{"formula": "Pt2SnSTe4Se", "sg": "Cm", "xc": "PBEsol", "ΔE_f [eV atom⁻¹]": -0.31}
{"formula": "Co8Fe3Ru3Ni2", "sg": "Fmm2", "xc": "HSE06", "remark": "doubtful: it includes the strain energy of another functional's geometry", "ΔE_f [eV atom⁻¹]": 0.07}
{"formula": "Pt4Pd5Ge4", "sg": "I4/m", "xc": "r²SCAN+SOC", "remark": "doubtful: it includes the strain energy of another functional's geometry", "ΔE_f [eV atom⁻¹]": -0.40}
{"formula": "MnGe4Se5", "sg": "I4", "xc": "optPBE-vdW", "remark": "doubtful: it includes the strain energy of another functional's geometry", "ΔE_f [eV atom⁻¹]": -0.23}
{"formula": "orthorhombic strontium molybdenum trioxide", "observed": "SrMoO3 (Pm-3m): formation enthalpy = -306 kcal/mol (298 K)", "xc": "HSE06", "remark": "doubtful: it includes the strain energy of another functional's geometry", "ΔE_f [eV atom⁻¹]": -2.39}
{"formula": "AgAuPdSn", "sg": "F-43m", "xc": "r²SCAN", "ΔE_f [eV atom⁻¹]": -0.19}
{"formula": "PtHg4Cu3", "sg": "Pmmm", "xc": "r²SCAN+SOC", "remark": "doubtful: it includes the strain energy of another functional's geometry", "ΔE_f [eV atom⁻¹]": 0.10}
{"formula": "cadmium magnesium oxide CdMg5O6", "sg": "Cm", "xc": "r²SCAN", "ΔE_f [eV atom⁻¹]": -2.61}